We ran r2SCAN on HSE06 geometries on an Os-on-Ga substitution in monoclinic Ga2O3 (charge +2, spin 3/2, on the Ga site with 6 O at a mean 2.00 Å, about Cs symmetry, nucleus: Ga with 4 O at 1.82 to 1.92 Å, 3.39 Å from the atom with the most spin) and found that its nuclear quadrupole coupling constant (NQCC) of gallium-69 is 25.9 MHz and its net unpaired spin inside the atomic Voronoi polyhedron is 0.006 electrons.
When the Li–O complex (Li_Ga–O_N) in alpha-GaN (charge 0, spin 1/2, about Cs symmetry, nucleus: Ga with 4 N at 1.92 to 1.96 Å, 1.94 Å from the atom with the most spin, mean of 2 alike) is calculated with HSE06 hybrid DFT, the nuclear quadrupole coupling constant (NQCC) of gallium-69 is 15.7 MHz, the quadrupolar asymmetry parameter ηQ is 0.36, the net unpaired spin inside the atomic Voronoi polyhedron is -0.006 electrons, the s-orbital spin population in the atom's PAW sphere is -0.005 electrons, the p-orbital spin population in the atom's PAW sphere is -0.011 electrons and the d-orbital spin population in the atom's PAW sphere is 0.008 electrons.